Computed values

gas-phase reaction Mo(MeCp)(CO)2(NO) + Si(OH)(NH2)3 → Mo(OSi(NH2)3)(CO)2(NO) + MeCpH, second reactant: a molecular model of a silanol on nitride; surface modeled: silicon nitride; MeCpH: 1-methylcyclopentadiene; transition-state theory with Eckart tunneling on PW6B95-D3(BJ)//ωB97X-D3(BJ) (remark: not checked against measurements; another of the model's groups binds in the highest saddle, which may lie too low; part of the path wasn't followed, so the barrier may be higher); log10 of the rate constant in cm³ molecule⁻¹ s⁻¹ (100 °C, high-pressure limit) -26.8; log10 of the rate constant in cm³ molecule⁻¹ s⁻¹ (200 °C, high-pressure limit) -24.8; log10 of the rate constant in cm³ molecule⁻¹ s⁻¹ (300 °C, high-pressure limit) -23.5; log10 of the rate constant in cm³ molecule⁻¹ s⁻¹ (400 °C, high-pressure limit) -22.5